First-principles data

According to r²SCAN, ZnCo2V (I4/mmm, #139) has a density of states within about 0.4 eV of the Fermi level of 0.607 states/eV per atom, a spin polarisation near the Fermi level of 41.15 %, a highest zone-centre vibration of the computed cell of 286.1 cm⁻¹ and a largest spin moment on one atom of 0.897 μB. At the r²SCAN+SOC level, GaRe (P2_13, #198) shows a density of states within about 0.2 eV of the Fermi level of 0.751 states/eV per atom. According to r²SCAN, Zn2MgTe3 (P31m, #157) (remark: without LO-TO splitting) has a highest zone-center phonon frequency of 259 cm-1. According to BLYP, LaIn2HgSi (I4mm) (remark: doubtful: it relaxed to a cell whose proportions differ from the given one's by over 8%) has a volume of 28.6 Å³/atom. At the r²SCAN level, WNbAsP (Imm2, #44) shows a phonon-limited resistivity at 300 K of 20.2 μΩ cm. According to LDA, In5AuLa (P4/mmm, #123) has a formation energy of -0.42 eV/atom. According to WC, CuCo2Ni3 (P-3m1, #164) has a net magnetic moment of 0.86 μB/atom. According to rVV10, HfSnSe2Te2 (P-3m1) has a volume of 30.0 Å³/atom.